Simulation summary

formula  system  theory  remark  result
interstitial H2O (molecular or as 2 OH) in a-In-Ga-Zn-O with In:Ga:Zn = 2:3:1  Fermi level at the conduction band minimum, against water vapour  DD-PBE0  a learned potential made the glass; not checked against measurements, and a related check on crystals missed; without dispersion  standard deviation over sites beside voids of the formation energy (charge 0, as two hydroxyls) 0.44 eV; standard deviation over sites beside voids of the formation energy (charge 0, as a whole molecule) 0.19 eV
an interstitial O2 molecule in amorphous In-Zn oxide (In:Zn = 1:5)  Fermi level at the conduction band minimum, against O2 gas  DD-PBE0  a learned potential made the glass; not checked against measurements, and a related check on crystals missed; without dispersion  site-to-site spread (1σ) in formation energy next to voids for charge state -1 0.66 eV; site-to-site spread (1σ) in formation energy next to voids for charge state -2 0.73 eV
an interstitial H2 molecule in amorphous In-Ga-Zn oxide (In:Ga:Zn = 3:1:2)  Fermi level at the conduction band minimum, against H2 gas  HSE06 (relaxed in HSE06)  a learned potential made the glass; not checked against measurements  std. dev. of E<sub>form</sub> among sites neighboring voids where H<sub>2</sub> does not dissociate (charge 0) 0.17 eV
an interstitial N2 molecule in amorphous In-Ga oxide (In:Ga = 1:1)  Fermi level at the conduction band minimum, against N2 gas  HSE06 (relaxed in HSE06)  a learned potential made the glass; not checked against measurements; without dispersion  site-to-site spread (1σ) in formation energy next to voids for charge state 0 0.51 eV
interstitial H2O (molecular or as 2 OH) in a-In-Ga-Zn-O with In:Ga:Zn = 1:1:2  Fermi level at the conduction band minimum, against water vapour  HSE06 (relaxed in HSE06)  a learned potential made the glass; not checked against measurements, and a related check on crystals missed; without dispersion  standard deviation over sites beside voids of the formation energy (charge 0, as two hydroxyls) 0.33 eV; standard deviation over sites beside voids of the formation energy (charge 0, as a whole molecule) 0.31 eV
molecule of N<sub>2</sub> occupying an interstice of an amorphous InGaZnO<sub>4</sub> network quenched at 3 kelvin per picosecond  E<sub>F</sub> = E<sub>C</sub>, N<sub>2</sub> gas reference  HSE06 (relaxed in HSE06)  a learned potential made the glass; not checked against measurements; without dispersion  site-to-site spread (1σ) in formation energy next to voids for charge state 0 0.25 eV
amorphous In-Zn-O (In:Zn = 5:1) containing one interstitial N<sub>2</sub> molecule  E<sub>F</sub> = E<sub>C</sub>, N<sub>2</sub> gas reference  HSE06 (relaxed in HSE06)  a learned potential made the glass; not checked against measurements; without dispersion  site-to-site spread (1σ) in formation energy next to voids for charge state 0 0.37 eV
an interstitial H2 molecule in amorphous In-Ga-Zn oxide (In:Ga:Zn = 4:2:3)  Fermi level at the conduction band minimum, against H2 gas  HISS  a learned potential made the glass; not checked against measurements  std. dev. of E<sub>form</sub> among sites neighboring voids where H<sub>2</sub> does not dissociate (charge 0) 0.08 eV
one added water molecule (whole or as two hydroxyls) in amorphous In-Zn oxide (In:Zn = 1:3)  Fermi level at the conduction band minimum, against water vapour  HSE06 (relaxed in HSE06)  a learned potential made the glass; not checked against measurements, and a related check on crystals missed; without dispersion  standard deviation over sites beside voids of the formation energy (charge 0, as two hydroxyls) 0.27 eV
interstitial O<sub>2</sub> in amorphous InGaZnO_x (In:Ga:Zn = 1:3:2)  E<sub>F</sub> = E<sub>C</sub>, O<sub>2</sub> gas reference  r²SCAN  a learned potential made the glass; not checked against measurements, and a related check on crystals missed; without dispersion  site-to-site spread (1σ) in formation energy next to voids for charge state 0 0.24 eV; site-to-site spread (1σ) in formation energy next to voids for charge state -1 0.26 eV; site-to-site spread (1σ) in formation energy next to voids for charge state -2 0.41 eV
amorphous Ga-Zn-O (Ga:Zn = 1:1) containing one interstitial H<sub>2</sub> molecule  E<sub>F</sub> = E<sub>C</sub>, H<sub>2</sub> gas reference  HISS  a learned potential made the glass; not checked against measurements  std. dev. of E<sub>form</sub> among sites neighboring voids where H<sub>2</sub> does not dissociate (charge 0) 0.10 eV
an interstitial H2 molecule in amorphous In-Ga oxide (In:Ga = 1:2)  Fermi level at the conduction band minimum, against H2 gas  DD-PBE0  a learned potential made the glass; not checked against measurements  std. dev. of E<sub>form</sub> among sites neighboring voids where H<sub>2</sub> does not dissociate (charge 0) 0.11 eV
interstitial N<sub>2</sub> in amorphous InGaZnO_x (In:Ga:Zn = 5:1:3)  E<sub>F</sub> = E<sub>C</sub>, N<sub>2</sub> gas reference  DD-PBE0  a learned potential made the glass; not checked against measurements; without dispersion  site-to-site spread (1σ) in formation energy next to voids for charge state 0 0.55 eV
interstitial H2O (molecular or as 2 OH) in a-In-Ga-Zn-O with In:Ga:Zn = 3:2:1  Fermi level at the conduction band minimum, against water vapour  r²SCAN  a learned potential made the glass; not checked against measurements, and a related check on crystals missed; without dispersion  standard deviation over sites beside voids of the formation energy (charge 0, as two hydroxyls) 0.39 eV; standard deviation over sites beside voids of the formation energy (charge 0, as a whole molecule) 0.21 eV
amorphous In-Zn-O (In:Zn = 1:2) containing one interstitial H<sub>2</sub> molecule  E<sub>F</sub> = E<sub>C</sub>, H<sub>2</sub> gas reference  r²SCAN  a learned potential made the glass; not checked against measurements  std. dev. of E<sub>form</sub> among sites neighboring voids where H<sub>2</sub> does not dissociate (charge 0) 0.14 eV
interstitial N<sub>2</sub> in amorphous InGaZnO_x (In:Ga:Zn = 3:1:1)  E<sub>F</sub> = E<sub>C</sub>, N<sub>2</sub> gas reference  HSE06  a learned potential made the glass; not checked against measurements; without dispersion  site-to-site spread (1σ) in formation energy next to voids for charge state 0 0.44 eV